Task: estimate the r2SCAN+D3(BJ)-ATM result for LiCl [P63/mmc].
Answer: calculated energy band gap 6.37 eV
Experiment gives LiCl (Fm-3m) a band gap of 9.33 eV.